Calculations on MoNb₂Se₆ (space group C2/m, No. 12) with HSE06 yield a computed E_gap of 0.00 eV.